Calculated properties

compound, space group, method, mean density of states in a window of roughly ±0.4 eV centred on EF [states/eV per atom]
Sr4Ni4SbAs3N2, P1, HSE06, 0.421